Calculated properties

FeCoBrCl4 in C2/m, monoclinic
functional: r²SCAN+U+rVV10
net moment μ_net of the free-standing layer: 2 μB per formula unit
monolayer thickness t (top to bottom atomic plane): 3.34 Å
basal spacing of the crystal: 5.89 Å
closest interlayer contact distance: 3.51 Å

MnP2S6 in C2
functional: r²SCAN+rVV10
net moment μ_net of the free-standing layer: 3 μB per formula unit
monolayer thickness t (top to bottom atomic plane): 3.14 Å
monolayer strain on release from the crystal: 0.0 %
basal spacing of the crystal: 6.38 Å
closest interlayer contact distance: 3.70 Å